DFT results

| Formula | Symmetry | System | Method | Remark | Cu site-projected magnetic moment inside the PAW augmentation sphere, defect charge -1 [μ_B] |
|---|---|---|---|---|---|
| YAG (Y3Al5O12) | Ia-3d | Cu on Y's site | r2SCAN | the spin is unsure; this charge state isn't settled | 0.64 |